Computed values

At the HISS level, hexagonal KIBr2 in P63/mmc, #194 shows an elastic stiffness coefficient c13 of 8.17 GPa, an elastic stiffness coefficient c33 of 22.29 GPa, an elastic stiffness coefficient c44 of 0.43 GPa and a Poisson's ratio (Voigt–Reuss–Hill average) of 0.427.